Computed values

Q: What does DD-r2SCAN give for the S–Sn complex (S(Si)–Sn(Si)) in diamond cubic silicon (Fd-3m) (minimum-energy configuration at every charge state)?
A: The V_rel (q = 0) is 9.7 Å3, the slope of the defect formation energy versus biaxial strain in the (001) plane (tensile positive) for charge state 0 is -76 meV/%, the rate of change of the formation energy with uniaxial-stress tensile strain along [110], q = 0, lowest value over orientations is -50 meV/% and the highest slope of formation energy vs. tensile strain among defect orientations, uniaxial stress along [110], charge 0 is -21 meV/%.

Task: estimate the DFT (r2SCAN) result for interstitial Sn (Sn(i)) in alpha-quartz germania (P3121) (minimum-energy geometry along the jump path) (remark: depends on the cell's size; a rival form or path lies close; not checked against measurements).
Answer: relaxation volume for q = +4, E_F at the VBM -19.8 Å3 and trace of the relaxation volume tensor for q = +4, E_F at the CBM 6.9 Å3

Q: What does hybrid DFT (HSE06) give for interstitial In (In(i)) in zinc-blende gallium(III) phosphide (F-43m) (minimum-energy geometry along the jump path) (remark: a rival form or path lies close; not checked against measurements)?
A: The relaxation volume for q = +1, E_F at the VBM is 31.1 Å3 and the trace of the relaxation volume tensor for q = +1, E_F at the CBM is 27.8 Å3.

Task: estimate the DD-r2SCAN result for Be on Ga's site next to a vacancy of N in wurtzite GaN (P63mc) (in its lowest form at each charge) (remark: not checked against measurements).
Answer: V_rel (q = 0) -8.0 Å3, slope of the defect formation energy versus biaxial strain in the (001) plane (tensile positive) for charge state 0 283 meV/% and formation energy change per unit tensile strain under [100] uniaxial stress, defect charge 0 95 meV/%

Q: What does hybrid DFT (HSE06) give for the F–Zr complex (F(O)–Zr(Y)) in cubic yttria (minimum-energy configuration at every charge state) (remark: not checked against measurements)?
A: The V_rel (q = 0) is 0.8 Å3, the biaxial strain coefficient of the defect formation energy ((001) plane, tensile positive), lowest value over all orientations, charge state 0 is -31 meV/%, the maximum dE_f/dε over defect orientations for biaxial tensile strain in the (001) plane, charge state 0 is 10 meV/%, the rate of change of the formation energy with uniaxial-stress tensile strain along [110], q = 0, lowest value over orientations is -33 meV/% and the highest slope of formation energy vs. tensile strain among defect orientations, uniaxial stress along [110], charge 0 is 41 meV/%.

Task: estimate the DD-r2SCAN result for the La–W complex (La(Hf)–W(Hf)) in monoclinic hafnia (P21/c) (minimum-energy configuration at every charge state) (remark: not checked against measurements).
Answer: V_rel (q = 0) 8.5 Å3

Task: estimate the DFT (r2SCAN) result for the Be–Mg complex (Be(Ga)–Mg(Ga)) in monoclinic gallium(III) oxide (minimum-energy configuration at every charge state) (remark: not checked against measurements).
Answer: relaxation volume for q = -1, E_F at the VBM -3.4 Å3 and trace of the relaxation volume tensor for q = -1, E_F at the CBM -10.6 Å3

Q: What does hybrid DFT (HSE06) give for Mg on Zr's site next to Ta on Zr's site in monoclinic ZrO2 (P21/c) (in its lowest form at each charge) (remark: not checked against measurements)?
A: The relaxation volume for q = -2, E_F at the VBM is -2.1 Å3 and the trace of the relaxation volume tensor for q = -2, E_F at the CBM is -0.9 Å3.

Task: estimate the DFT (r2SCAN) result for the vacancy–F complex (v(Ge)–F(i)) in diamond-cubic germanium (minimum-energy configuration at every charge state).
Answer: relaxation volume for q = +1, E_F at the VBM -1.2 Å3, trace of the relaxation volume tensor for q = +1, E_F at the CBM 6.3 Å3, min. slope of formation energy vs. (001) biaxial tensile strain across orientational variants of the defect, q = +1, E_F = VBM -25 meV/%, maximum dE_f/dε over defect orientations for biaxial tensile strain in the (001) plane, q = +1, E_F at the VBM 72 meV/%, dE_f/dε for uniaxial stress ∥ [110] (ε > 0 in tension, q = +1, E_F = E_VBM, min. over orientations) -47 meV/% and upper limit over orientations of the formation energy vs. tensile strain slope, uniaxial stress along [110], charge +1, Fermi energy at the valence band edge 80 meV/%

Task: estimate the hybrid DFT (HSE06) result for the F–La complex (F(O)–La(Hf)) in ordered Hf0.5Zr0.5O2 (Pc) (ordered alloy, lowest-energy configuration for each charge state) (remark: not checked against measurements).
Answer: relaxation volume for q = -2, E_F at the VBM 18.4 Å3, trace of the relaxation volume tensor for q = -2, E_F at the CBM 14.9 Å3, formation energy shift per percent of tensile biaxial (001) strain, q = -2, at E_F = E_V -256 meV/% and strain coefficient of the formation energy for uniaxial stress along [100], tension positive, charge state q = -2, E_F = VBM -40 meV/%

Q: What does DD-r2SCAN give for the Al–O complex (Al(Si)–O(C)) in 4H-silicon carbide (minimum-energy configuration at every charge state) (remark: not checked against measurements)?
A: The V_rel (q = 0) is 4.4 Å3, the slope of the defect formation energy versus biaxial strain in the (001) plane (tensile positive) for charge state 0 is -151 meV/%, the rate of change of the formation energy with uniaxial-stress tensile strain along [100], q = 0, lowest value over orientations is -118 meV/% and the highest slope of formation energy vs. tensile strain among defect orientations, uniaxial stress along [100], charge 0 is 2 meV/%.

Q: What does hybrid DFT (HSE06) give for a substitutional N impurity at the Se site (N(Se)) in zinc-blende ZnSe (minimum-energy configuration at every charge state) (remark: not checked against measurements)?
A: The relaxation volume for q = -1, E_F at the VBM is -30.0 Å3, the trace of the relaxation volume tensor for q = -1, E_F at the CBM is -41.6 Å3, the formation energy shift per percent of tensile biaxial (001) strain, q = -1, at E_F = E_V is 99 meV/% and the strain coefficient of the formation energy for uniaxial stress along [110], tension positive, charge state q = -1, E_F = VBM is 50 meV/%.

Task: estimate the DFT (PBEsol) result for a Ni-vacancy complex (Ni(Ti)–v(Ti)) in hexagonal close-packed titanium (minimum-energy geometry along the jump path) (remark: a rival form or path lies close; this method missed its lab check).
Answer: Ω_rel -15.5 Å3

Task: estimate the DD-r2SCAN result for S on C's site next to S on C's site in C (Fd-3m) (in its lowest form at each charge).
Answer: relaxation volume for q = +2, E_F at the VBM 17.5 Å3, trace of the relaxation volume tensor for q = +2, E_F at the CBM 19.3 Å3, formation energy shift per percent of tensile biaxial (001) strain, q = +2, at E_F = E_V -916 meV/%, dE_f/dε for uniaxial stress ∥ [110] (ε > 0 in tension, q = +2, E_F = E_VBM, min. over orientations) -488 meV/% and upper limit over orientations of the formation energy vs. tensile strain slope, uniaxial stress along [110], charge +2, Fermi energy at the valence band edge -418 meV/%

Task: estimate the hybrid DFT (HSE06) result for the N–Y complex (N(O)–Y(Zr)) in zirconium orthosilicate (ZrSiO4) (I41/amd) (minimum-energy configuration at every charge state) (remark: the pair may not be bound; not checked against measurements).
Answer: relaxation volume for q = -1, E_F at the VBM 11.2 Å3 and trace of the relaxation volume tensor for q = -1, E_F at the CBM 6.8 Å3

Task: estimate the hybrid DFT (HSE06) result for the Al–B complex (Al(Si)–B(Si)) in hafnon (hafnium orthosilicate) (minimum-energy configuration at every charge state) (remark: not checked against measurements).
Answer: V_rel (q = 0) 3.6 Å3, slope of the defect formation energy versus biaxial strain in the (001) plane (tensile positive) for charge state 0 -13 meV/%, rate of change of the formation energy with uniaxial-stress tensile strain along [100], q = 0, lowest value over orientations -71 meV/% and highest slope of formation energy vs. tensile strain among defect orientations, uniaxial stress along [100], charge 0 59 meV/%